Calculated properties

When the Ni1 Pt2(001) surface in I4/mmm, No. 139 (11.0 Å film) is calculated with hybrid DFT (HSE06), the density of electronic states g(E) within roughly 0.2 eV on either side of the Fermi level is 0.374 states/eV per atom, the degree of spin polarisation around EF is -20.46 % and the largest atomic spin magnetic moment is 1.353 Bohr magnetons.
We ran HISS on Au2 Ca1 In2 in I4/mmm, No. 139 and found that its density of electronic states g(E) within roughly 0.2 eV on either side of the Fermi level is 0.402 states/eV per atom.
We ran hybrid DFT (HSE06) on the Mo3 Ru5(11-20) surface in P-6m2, No. 187 (6.8 Å film) and found that its density of electronic states g(E) within roughly 0.2 eV on either side of the Fermi level is 0.752 states/eV per atom.
When Mo1 Ti1 in Pmmn, No. 59 is calculated with DFT (r2SCAN), the density of electronic states g(E) within roughly 0.2 eV on either side of the Fermi level is 0.893 states/eV per atom.
We ran DFT (r2SCAN) on the Ag1 Pd2 Sr2(100) surface in P4/mbm, No. 127 (7.4 Å film) (remark: doubtful) and found that its density of electronic states g(E) within roughly 0.2 eV on either side of the Fermi level is 0.333 states/eV per atom.
We ran DFT-PBEsol on the β1-trinickel silicide(311) surface (4.2 Å film) and found that its density of electronic states g(E) within roughly 0.2 eV on either side of the Fermi level is 1.019 states/eV per atom.
When the Ge3 Mg1 Sr1(001) surface in Cmcm, No. 63 (4.0 Å film) is calculated with DFT-PBEsol (remark: doubtful), the density of electronic states g(E) within roughly 0.2 eV on either side of the Fermi level is 0.387 states/eV per atom.
We ran DFT-PBEsol on ZrNiGe in P63mc and found that its density of electronic states g(E) within roughly 0.2 eV on either side of the Fermi level is 0.268 states/eV per atom, its G_Hill is 90.63 GPa, its Young's modulus E in the Hill approximation is 227.9 GPa, its C11 is 283.1 GPa, its C12 is 117.1 GPa and its C13 is 96.56 GPa.
When the Ga1 Ir2 W1(110) surface in P4/mmm, No. 123 (8.0 Å film) is calculated with hybrid DFT (HSE06), the density of electronic states g(E) within roughly 0.2 eV on either side of the Fermi level is 0.513 states/eV per atom.
When the (100) surface of Fe3Co2Pt4 in C2/m (7.9 Å film) is calculated with DFT (r2SCAN), the density of electronic states g(E) within roughly 0.2 eV on either side of the Fermi level is 0.569 states/eV per atom, the degree of spin polarisation around EF is -43.42 % and the largest atomic spin magnetic moment is 3.272 Bohr magnetons.
When the Co1 F4 Rb2(001) surface in I4/mmm, No. 139 (13.7 Å film) is calculated with BLYP, the density of electronic states g(E) within roughly 0.2 eV on either side of the Fermi level is 0.798 states/eV per atom, the degree of spin polarisation around EF is -100 % and the largest atomic spin magnetic moment is 2.638 Bohr magnetons.
When the (100) surface of Fe5Rh in C2/m (8.6 Å film) is calculated with DFT (r2SCAN), the density of electronic states g(E) within roughly 0.2 eV on either side of the Fermi level is 0.586 states/eV per atom, the degree of spin polarisation around EF is -56.85 % and the largest atomic spin magnetic moment is 3.280 Bohr magnetons.
We ran BEEF-vdW on the Al2 Ru3 Ta1 Ti4(110) surface in P4mm, No. 99 (8.5 Å film) and found that its density of electronic states g(E) within roughly 0.2 eV on either side of the Fermi level is 0.689 states/eV per atom.
We ran r2SCAN+SOC on the Ba1 Pd1 Zn2(11-20) surface in R3m, No. 160 (4.4 Å film) and found that its density of electronic states g(E) within roughly 0.2 eV on either side of the Fermi level is 0.602 states/eV per atom.
When Ir7 Rh3 in C2/m, No. 12 is calculated with DFT-PBEsol, the density of electronic states g(E) within roughly 0.2 eV on either side of the Fermi level is 1.004 states/eV per atom.
We ran DFT (LDA) on the In1 Sc2 Zr1(100) surface in I-4m2, No. 119 (8.7 Å film) and found that its density of electronic states g(E) within roughly 0.2 eV on either side of the Fermi level is 1.441 states/eV per atom.